OFR2 gives TiNb15 in Pm-3m, No. 221 an electronic density of states near the Fermi level (within about 0.4 eV) of 1.489 states/eV per atom.

DFT (PBEsol) predicts that the (010) surface of SrCaAuZn in Amm2 (4.3 Å film) has an electronic density of states near the Fermi level (within about 0.2 eV) of 0.744 states/eV per atom.

r2SCAN meta-GGA gives Ge substituting for In in Y4InSnC2 in P-6m2, No. 187 (1 in every 4 substituted) a cell parameter a of 3.637 Å, a lattice parameter c of 15.81 Å, an average nearest-neighbor distance at the 12-coordinate dopant site of 3.513 Å and a change in average atomic volume of -0.524 %.

DFT (PBEsol) gives LaYCoIn in Cmc21 an enthalpy of formation of -0.29 eV atom⁻¹.